Computed values

crystal & space group & functional & remark & top optical phonon [cm⁻¹] \\
\hline
Sr2NbO4 & I4/mmm & HSE06 hybrid DFT & without LO-TO splitting & 636 \\